Computed values

interstitial hydrogen in low-density amorphous InGaZnO4 (5.24 g/cm³) / HISS + transition-state theory with r²SCAN prefactors (remark: a learned potential made the glass; the activation energy is too high, to judge by measurements) / standard deviation over samples of the activation energy of the defect's diffusivity (charge +1, 100 to 400 °C): 0.17 eV